crystal & space group & system & method & result \\
\hline
In$_{2}$ZnPdIr$_{2}$Ti$_{3}$ & #38 & - & r²SCAN & density of states within about 0.4 eV of the Fermi level 0.523 states/eV per atom \\
NiCo$_{2}$Ir & #123 & aluminum atom occupying a cobalt lattice site (AlCo), 1 in 16 & r²SCAN & density of states within about 0.4 eV of the Fermi level 0.830 states/eV per atom; spin polarisation near the Fermi level -43.92 %; net spin moment of the cell 41.78 μB; largest spin moment on one atom 2.131 μB \\
Nb$_{3}$Ta$_{5}$C$_{2}$N$_{2}$ & #156 & neutral nitrogen vacancy (VN) (next to 6 Ta), 48-atom cell & r²SCAN & density of states within about 0.4 eV of the Fermi level 0.441 states/eV per atom \\
MnCo2Sn & Fm-3m & Nb substituting for Sn, 1 in 8 & BEEF-vdW & density of states within about 0.4 eV of the Fermi level 0.408 states/eV per atom; spin polarisation near the Fermi level 50.55 %; net spin moment of the cell 41.01 μB; largest spin moment on one atom 3.380 μB \\